Calculated properties

rev-vdW-DF2//r2SCAN+rVV10 run on α-cristobalite SiO2(101) with 4.9 NH2 per nm², etch step (*O)3Si(OH) + H2O(g) → (*O)2Si(OH)2 + *OH (H2O breaking the Si-O back bond), 1.63 nm² cell (remark: r2SCAN+rVV10 missed its lab check on barriers; a higher saddle may lie on the way; the surface is metastable, as it has a lower form) finished: E_act (adsorbed reactants → TS) = 1.63 eV, TS energy relative to isolated reactants = 1.12 eV, activation energy of the reverse reaction = 1.17 eV
HSE06-D3(BJ)//r2SCAN+rVV10 run on otherwise bare Ge(001)-(2×1) strained +1.5% in plane, reaction SiH3* → SiH2* + H* (decomposition of an adsorbed fragment; the group's H moves to a surface Ge atom that is three or more bonds from its site, and its Si atom bonds to a surface Ge atom that is two bonds from its site) at the two atoms of one dimer (Ge-SiH3 and Ge-H), cell cross-section 2.64 nm² parallel to the surface (remark: r2SCAN+rVV10 missed its lab check on barriers; a lower path may exist; other bonds change too; the products lie above the transition state; the saddle covers only part of the step) finished: reaction barrier = 1.50 eV
rev-vdW-DF2//r2SCAN+rVV10 run on Si(111) surface with each topmost Si atom bonded to one Br atom, etch step (*Si)3SiBr + H2O(g) + H2O(g) → (*Si)3Si(OH) + HBr(g) + H2O(g) (H2O replacing Br, with a second H2O as the proton's relay), computational cell spanning 1.15 nm² in the surface plane (remark: r2SCAN+rVV10 missed its lab check on barriers) finished: E_act (adsorbed reactants → TS) = 1.44 eV, TS energy relative to isolated reactants = 0.95 eV, E(TS) − E(adsorbed products) = 1.58 eV
RPBE//r2SCAN+rVV10 run on otherwise H-covered Ge(111), reaction I* + H* → HI(g) (recombinative desorption) at two neighbouring top atoms (Ge-I and Sn-H), 1.25 nm² cell (remark: r2SCAN+rVV10 missed its lab check on barriers; no saddle was found) finished: reaction barrier = 1.43 eV
HSE06-D3(BJ)//r2SCAN+rVV10 run on β-ZrF4 (100) surface, ligand transfer F* + TiBr4 → Br* + TiFBr3, which hands Br to a top Zr atom (originally bonded to 6 F), simulation cell with a 1.54 nm² cross-section parallel to the surface (remark: r2SCAN+rVV10 missed its lab check on barriers; a higher saddle may lie on the way; the saddle may be that of another motion) finished: E(TS) − E(adsorbed state) = 0.17 eV, transition state energy with respect to the separated reactants = -0.77 eV, reverse reaction barrier with the products still adsorbed = 0.06 eV
HSE06-D3(BJ)//r2SCAN+rVV10 run on hydroxylated monoclinic ZrO2(-111) surface bearing 4.5 bridging OH per nm², reaction O-H* + Ti(OiPr)4 → O-Ti(OiPr)3* + iPrOH (first ligand exchange), calculated in a cell of 1.33 square nanometers (remark: r2SCAN+rVV10 missed its lab check on barriers) finished: E_act (adsorbed reactants → TS) = 0.81 eV, TS energy relative to isolated reactants = -2.88 eV, E(TS) − E(adsorbed products) = 0.10 eV, overall kinetic barrier (largest E_later − E_earlier over all pairs of states, counting desorption) = 0.81 eV
r2SCAN+rVV10 run on amorphous HfO2 with 6.7 OH per nm², reaction O-H* + AlMe2Cl → O-AlMeCl* + CH4 (first ligand exchange), 1.19 nm² cell (remark: this method missed its lab check on barriers; one patch of a glass that a learned potential made; other bonds change too) finished: E_act (adsorbed reactants → TS) = 0.70 eV, TS energy relative to isolated reactants = -1.55 eV, E(TS) − E(adsorbed products) = 2.00 eV
ωB97M-V//r2SCAN+rVV10 with a CCSD(T) cluster correction run on C(100)-(2×1):H diamond, singly H-terminated dimer atoms, etch step (*C)2CH2 + H(g) → (*C)CH3 + *C• (H• breaking the C-C back bond; once the site has reacted with 1 H2), simulation cell with a 1.01 nm² cross-section parallel to the surface (remark: this method missed its lab check on barriers; semilocal DFT tends to lower or remove radicals' barriers) finished: E(TS) − E(adsorbed state) = 1.64 eV, transition state energy with respect to the separated reactants = 1.64 eV, E_a,rev = 1.54 eV, E_a,overall (largest rise from any state to a later one) = 1.64 eV
RPBE//r2SCAN+rVV10 run on clean InP(110) surface, etch step (*Br)(*P)InBr2 → the surface without it + InBr3(g) (InBr3 leaving; once the site has reacted with 3 Br2), simulation cell with a 1.47 nm² cross-section parallel to the surface (remark: not checked against measurements; it's only for a move to another site; the saddle may be that of another motion) finished: activation energy E_a = 0.65 eV, reverse barrier height referenced to an intermediate = 1.25 eV, overall barrier height with desorption, max(E_j − E_i) for state j after state i = 0.97 eV
r2SCAN on r2SCAN+rVV10 geometries run on La2Si2O7 (amorphous), reaction Si-O + HF → Si-F + H-O of one molecule with one Si-O bond, avg. over 2 typical bond sites (remark: barely checked against measurements; a learned potential made the glass; probably about 0.2 eV too low, to judge by coupled cluster on molecules; the search is unsure in glasses with a metal; many such bonds gave no path; the molecule may have easier ways to react; at some sites the attacked bond doesn't fully break; includes the molecule's move from another atom, where it may react more easily) finished: transition-state energy above the molecule's lowest state beside the bond = 0.88 eV
r2SCAN+rVV10 run on GaAs(110) with full OH coverage of the surface Ga sites and full H coverage of the surface As sites (one per site), reaction O-H* + ZnEt2 → O-ZnEt* + C2H6 (first ligand exchange), cell cross-section 1.35 nm² parallel to the surface (remark: this method missed its lab check on barriers) finished: barrier height referenced to the adsorbed state = 0.71 eV, E_TS relative to separated reactants = -0.16 eV, reverse activation barrier measured from the adsorbed final state = 1.58 eV, overall kinetic barrier for reaction and desorption (largest cumulative climb between any state and a later one) = 0.71 eV
r2SCAN+rVV10 run on otherwise hydrogen-covered InN(0001) surface, reaction Ga(C2H5)3(g) + NH2* → NH(Ga(C2H5)2)* + C2H6(g) (exchange with a surface group; the two bonds swap partners) at a surface In atom, three-quarters of the surface atoms H-terminated, an adjacent In among them, A = 1.30 nm² per cell (remark: not checked against measurements; a higher saddle may lie on the way; a lower path may exist; the saddle covers only a later part of the step; the surface rearranged as it relaxed) finished: barrier height with respect to the start of the path = 1.79 eV, E_TS relative to separated reactants = -0.75 eV
RPBE//r2SCAN+rVV10 run on Si0.5Ge0.5(100)-(2×1), with one H on each dimer atom, etch step (*Ge)SiH3 + *Ge-H → *Ge + *Ge + SiH4(g) (SiH4 leaving, with a neighbour's H; once the site has reacted with 2 H2), at the Si that starts bonded to H at 1.48, H at 1.48, H at 1.49 and Ge at 2.39 Å, whose 2.39 Å bond breaks, 1.22 nm² cell (remark: r2SCAN+rVV10 missed its lab check on barriers; one random arrangement of the alloy) finished: activation barrier = 1.17 eV
HSE06-D3(BJ)//r2SCAN+rVV10 run on amorphous Si3N4 substrate covered with NH2 at 4.3 per nm² and NH at 4.3 per nm², etch step (*N)SiF3 + HF(g) → *NH + SiF4(g) (HF breaking the last Si-N back bond; once the site has reacted with 2 HF), initial coordination shell of the reacting Si: 3 F at 1.57, 1.58 and 1.59 Å plus 1 N at 1.68 Å, scissile bond 1.68 Å, supercell area 1.16 nm² (remark: r2SCAN+rVV10 missed its lab check on barriers; a higher saddle may lie on the way; its edge-sharing tetrahedra may be unusually reactive; one patch of a glass that a learned potential made; one site of one small amorphous model; the reference surface relaxed to a lower form; the surface is metastable, as it has a lower form) finished: E_act (adsorbed reactants → TS) = 1.73 eV, TS energy relative to isolated reactants = 0.96 eV, E(TS) − E(adsorbed products) = 2.02 eV
RPBE//r2SCAN+rVV10 run on (10-10) facet of LaCl3, ligand transfer Cl* + H(Me2amd) → Me2amd* + HCl (Me2amd = N,N'-dimethylacetamidinate), which hands Me2amd to a top La atom (originally bonded to 8 Cl), simulation cell with a 1.96 nm² cross-section parallel to the surface (remark: r2SCAN+rVV10 missed its lab check on barriers; a lower path may exist) finished: E(TS) − E(adsorbed state) = 1.66 eV, transition state energy with respect to the separated reactants = 1.35 eV, reverse reaction barrier with the products still adsorbed = 0.12 eV, overall barrier height with desorption, max(E_j − E_i) for state j after state i = 1.66 eV
RPBE//r2SCAN+rVV10 run on W(110) with a 0.5 ML p(2×1) O overlayer in threefold hollow sites, reaction MeOH → OMe* + H* (dissociative adsorption), cell cross-section 1.13 nm² parallel to the surface (remark: r2SCAN+rVV10 missed its lab check on barriers) finished: barrier height referenced to the adsorbed state = 0.35 eV, E_TS relative to separated reactants = 0.26 eV, reverse reaction barrier = 0.22 eV
rev-vdW-DF2//r2SCAN+rVV10 run on H-covered 3C-SiC(001)-2×1, reaction SiH3(g) + H* → SiH4(g) (abstraction by a radical) at a surface Si atom, 1.52 nm² cell (remark: r2SCAN+rVV10 missed its lab check on barriers; a barrierless path may exist) finished: barrier height referenced to the adsorbed state = 0.13 eV, E_TS relative to separated reactants = -0.13 eV, reverse activation barrier measured from the adsorbed final state = 0.32 eV, overall kinetic barrier for reaction and desorption (largest cumulative climb between any state and a later one) = 0.14 eV
rev-vdW-DF2//r2SCAN+rVV10 run on hydroxylated α-Al2O3(0001), with 5.1 terminal OH and 5.1 bridging OH per nm², reaction O-H* + MgCp2 → O-Mg(C5H5)* + CpH (first ligand exchange), calculated in a cell of 1.37 square nanometers (remark: r2SCAN+rVV10 missed its lab check on barriers; other bonds change too) finished: E_act (adsorbed reactants → TS) = 0.59 eV, TS energy relative to isolated reactants = -0.78 eV, E(TS) − E(adsorbed products) = 0.89 eV
rev-vdW-DF2//r2SCAN+rVV10 run on bare TiN(100), reaction W(NtBu)2(NMe2)2 → W(NtBu)2(NMe2)* + NMe2* (dissociative adsorption), 1.16 nm² cell (remark: r2SCAN+rVV10 missed its lab check on barriers; a lower path may exist; crowded by its periodic images) finished: barrier height referenced to the adsorbed state = 1.00 eV, E_TS relative to separated reactants = -1.71 eV, reverse reaction barrier = 0.24 eV, E_a,overall (largest energy increase from any state to a later one) = 1.00 eV